Computed values

interstitial H in amorphous In-Ga-Zn-O with an In:Ga:Zn atomic ratio of 2:1:1, N = 171 atoms, sample 4 / HISS + transition-state theory with r2SCAN prefactors (remark: a learned potential made the glass; the activation energy is too high, to judge by measurements) / log10 D (cm²/s) at 100 °C, q = +1: -17.7 / log10 D (cm²/s) at 200 °C, q = +1: -14.5 / log10 D (cm²/s) at 300 °C, q = +1: -12.5 / log10 D (cm²/s) at 400 °C, q = +1: -11.0
anatase TiO2 (space group I41/amd, tetragonal), Ti vacancy, charge 0, spin 1, about C1 symmetry, nucleus: O with 3 Ti at 1.87 to 2.15 Å, 3.53 Å from the atom with the most spin / hybrid DFT (HSE06) (remark: the state is in doubt) / a_iso(¹⁷O): -1.40 MHz / anisotropic ¹⁷O hyperfine coupling constant b (A∥ = a + 2b): -1.22 MHz / quadrupolar coupling constant χ of oxygen-17: -2.39 MHz / asymmetry parameter η: 0.78 / spin density integrated over the atom's Voronoi cell: 0.012 electrons / p-orbital spin population in the atom's PAW sphere: 0.010 electrons